| crystal | symmetry | case | theory | remark | result |
|---|---|---|---|---|---|
| CNH2* → NH2* + C* on Al-terminated Al3Ta(110) | - | - | optB88-vdW//rev-vdW-DF2 | not checked against measurements | reaction energy (each species adsorbed separately) -0.75 eV |
| zinc-blende GaAs | F-43m | arsenic-nitrogen pair (As_Ga–N_As), charge 0, atom: N with 3 Ga at 1.92 to 1.93 Å, part of the defect | r2SCAN ΔSCF | such values missed their lab check; one k-point can split like atoms by about 0.3 eV | core-level N 1s binding-energy shift (relative to N on As's site at charge 0) -1.37 eV; initial-state part of the N 1s shift (relative to N on As's site at charge 0) -1.49 eV; final-state (screening) part of the N 1s shift (relative to N on As's site at charge 0) 0.12 eV |
| TaN | P-6m2 | WC-type, [0001] tension under a constant hydrostatic pressure of 8 GPa, other stress components relaxed, stress and strain relative to the hydrostatic state | r2SCAN meta-GGA | - | stiffness of the softest long-wavelength acoustic wave (at 10% tensile strain) 141.8 GPa; stiffness of the softest long-wavelength acoustic wave (at 15% tensile strain) 80.7 GPa |
| Gd-doped polar orthorhombic Hf0.25Zr0.75O2 (Pca2₁) with Gd on 12.5% of cation sites and charge-compensating vacancies on 3.12% of O sites | - | unstressed, one Zr21Hf7Gd4O62 special quasi-random structure, single-domain, long axis labelled 1, positive 3 along the polarization relative to the fluorite parent phase | DFT (PBEsol) | not checked against measurements; the polar phase is strongly distorted; a more distorted form of the stress-free polar phase is lower; uncertain, as one strain is very soft; linear only in small strains; functionals disagree widely | piezoelectric constant d33 -0.5 pm/V |